First-principles data

| formula | space group | system | theory | ΔE$_f$ [eV] |
|---|---|---|---|---|
| WTi$_2$IrO$_8$ | Cmm2 | neutral oxygen vacancy (site 3 of 4), 24-atom simulation cell, with respect to the elemental phases | GGA-PBEsol | 4.2 |